Computed values

Task: estimate the vdW-DF-cx result for a free-standing 2D crystal of Hf$_5$SSe$_8$Te (Cm, no. 8) (2L).
Answer: electron affinity 5.08 eV

Q: What does r²SCAN give for substitutional tin on the indium site (Sn$_\text{In}$) in InAgSe$_2$ (R$\bar{3}$m, no. 166) (1 in every 7 substituted)?
A: The lattice constant a is 3.969 Å, the lattice constant c is 19.88 Å, the mean distance from the doped site to its 6 nearest neighbours is 2.794 Å and the change in volume per atom is 0.123 %.

Q: What does GGA-PBEsol give for a (11$\bar{2}$0) slab of HgCd$_2$MgTe$_4$ (approx. thickness 9 Å, Se instead of the outermost Te)?
A: The electron affinity is 4.38 eV.

Task: estimate the r²SCAN result for CoOsBaO$_6$ (P312, no. 149).
Answer: calculated band gap 0.58 eV

Q: What does PET-OMat-S (machine-learned potential) give for Mo$_2$V$_3$ZrGe$_4$ (Amm2, no. 38)?
A: The bulk modulus is 161 GPa.

Q: What does vdW-DF-cx give for Ru$_4$NbY$_3$ (P4/mmm, no. 123) (remark: doubtful: it includes the strain energy of another functional's geometry)?
A: The formation energy is -0.32 eV per atom.

Task: estimate the LDA result for a (010) slab of IrTiO$_4$ (Pmn2$_1$, no. 31) (t$_{film}$ = 9.1 Å) (remark: doubtful: the average over energy may be far from the value at the Fermi level itself, and can even change the other way).
Answer: density of states within about 0.2 eV of the Fermi level 0.411 states/eV per atom

Task: estimate the HISS result for a (10$\bar{1}$0) slab of Ga$_5$IrSc$_3$ (P$\bar{6}$2m, no. 189) (t$_{film}$ = 17.1 Å).
Answer: work function 3.73 eV

Task: estimate the BLYP result for Al$_6$RhBa (P4/mmm, no. 123).
Answer: density of states within about 0.4 eV of the Fermi level 0.383 states/eV per atom

Q: What does r²SCAN give for a neutral vacancy on the cesium sublattice (V$_\text{Cs}$) in AgCsO (I4/mmm, no. 139) (supercell size: 36 atoms)?
A: The net spin moment of the cell is 1 μB and the largest spin moment on one atom is 0.115 μB.

Task: estimate the HSE06 result for Li3ClI2 (Imm2).
Answer: calculated band gap 5.16 eV

Q: What does r2SCAN+SOC give for a neutral vacancy on the tantalum sublattice (V$_\text{Ta}$) in PdTa$_2$C (R$\bar{3}$m, no. 166) (supercell size: 28 atoms, reference: pure elements) (remark: doubtful: it includes the strain energy of another functional's geometry)?
A: The formation energy is 3.04 eV.

Task: estimate the mTASK result for a (11$\bar{2}$0) slab of SnAlBaH (P3m1, no. 156) (t$_{film}$ = 9.1 Å).
Answer: ionization energy 3.61 eV

Task: estimate the r2SCAN+D3(BJ)-ATM result for MgCd4S3Te2 (I-4m2).
Answer: volume 28.3 Å³ per atom

Q: What does LDA give for a (101) slab of Zn$_2$NiSc$_3$ (P4/mmm, no. 123) (t$_{film}$ = 12.3 Å) (remark: doubtful: it includes the strain energy of another functional's geometry)?
A: The surface energy is 1.67 J/m².

Q: What does HSE12s give for Au$_2$CsP (Cmcm, no. 63)?
A: The calculated smallest direct gap is 1.633 eV.

Task: estimate the r²SCAN result for the (100) surface of Nb2CN (Imm2) (8.9 Å film).
Answer: surface energy 2.83 J/m²

Task: estimate the r2SCAN+SOC result for neutral aluminum on the zinc site (Al$_\text{Zn}$) in AlZn$_3$Ag$_3$ (P6$_3$/m, no. 176) (supercell size: 28 atoms).
Answer: density of states within about 0.4 eV of the Fermi level 0.237 states/eV per atom

Q: What does HSE06 give for a neutral vacancy on the tantalum sublattice (V$_\text{Ta}$) in Sn$_2$Ta (I4/mcm, no. 140) (supercell size: 24 atoms)?
A: The density of states within about 0.4 eV of the Fermi level is 0.473 states/eV per atom.

Task: estimate the HSE06 result for substitutional platinum on the nickel site (Pt$_\text{Ni}$) in Al$_4$NiRu$_3$ (I4/mmm, no. 139) (1 in every 4 substituted) (remark: doubtful: it includes the strain energy of another functional's geometry).
Answer: substitution energy -1.33 eV

Q: What does r2SCAN+SOC give for Rb$_2$Te$_5$ (C2/m, no. 12) (remark: doubtful: it includes the strain energy of another functional's geometry)?
A: The formation energy is -0.65 eV per atom.

Task: estimate the r²SCAN result for substitutional cobalt on the manganese site (Co$_\text{Mn}$) in AlB2-type MnB$_2$ (P6/mmm, no. 191) (1 in every 8 substituted).
Answer: lattice constant a 2.998 Å, lattice constant c 3.042 Å, mean distance from the doped site to its 12 nearest neighbours 2.293 Å and change in volume per atom -0.113 %

Q: What does HSE06 give for a (110) slab of Cu$_4$Au (I4/mmm, no. 139) (t$_{film}$ = 5.8 Å)?
A: The calculated band gap is 0.00 eV.

Task: estimate the r²SCAN result for substitutional silicon on the tin site (Si$_\text{Sn}$) (next to 3 Ge and 1 Sn) in Sn$_2$Ge$_3$ (Cm, no. 8) (1 in every 12 substituted).
Answer: lattice constant a 7.317 Å, lattice constant b 21.33 Å, lattice constant c 4.224 Å, mean distance from the doped site to its 4 nearest neighbours 2.487 Å and change in volume per atom -1.966 %

Task: estimate the TM result for MnW3Fe2B4 (Amm2).
Answer: density of states within about 0.4 eV of the Fermi level 0.499 states/eV per atom, spin polarisation near the Fermi level -9.18 % and largest spin moment on one atom 2.190 μB

Q: What does HSE06 give for the (001) surface of aragonite CaCO3 (Pnma) (11.9 Å film)?
A: The surface energy is 0.62 J/m².
Experiment gives CaCO3 (R-3c) a surface energy of 0.23 J/m² (single crystal, solid-vapour).

Task: estimate the MACE-MPA-0 (machine-learned potential) result for a (100) slab of FeScSi (I4/mmm, no. 139) (t$_{film}$ = 7.7 Å).
Answer: surface energy 1.85 J/m²

Task: estimate the SCAN+rVV10 result for a (11$\bar{2}$0) slab of SnPdSe$_2$ (R$\bar{3}$m, no. 166) (t$_{film}$ = 3.9 Å) (remark: doubtful: it includes the strain energy of another functional's geometry).
Answer: surface energy 0.40 J/m²

Task: estimate the r2SCAN+rVV10 result for Sn$_6$Te$_7$S$_2$ (P1, no. 1).
Answer: density of states within about 0.4 eV of the Fermi level 0.425 states/eV per atom and energy of mixing from Sn2Te3 and Sn2S3 in the R-3m structure 24.61 meV/atom

Task: estimate the GGA-PBEsol result for substitutional oxygen on the nitrogen site (O$_\text{N}$) (next to 2 Nb and 4 Ti) in Nb$_2$Ti$_3$C$_2$N$_3$ (I4/mmm, no. 139) (1 in every 15 substituted).
Answer: substitution energy -1.63 eV

Q: What does GGA-PBEsol give for the (11-20) surface of Co3Pd3Ni (R3m) (3.9 Å film)?
A: The surface energy is 2.21 J/m².

Task: estimate the HSE06 result for the (100) surface of NbSiC2 (Pmn21) (6.3 Å film).
Answer: calculated smallest direct gap 0.655 eV